TASK predicts that As on Ga's site with added H near the interface of Al2O3 on cation-terminated In0.5Ga0.5As(001) (9.3 Å into the In0.5Ga0.5As from interface 2, the lower cation-terminated (001) face of In0.5Ga0.5As against Al2O3) (remark: one site in one model; shallow levels aren't counted; the passivant doesn't stay bonded at the defect) has a thermodynamically stable charge state for E$_{F}$ at the In$_{0.5}$Ga$_{0.5}$As valence band maximum of 1 e and a stable charge q at the In$_{0.5}$Ga$_{0.5}$As conduction-band edge Fermi level position of -1 e.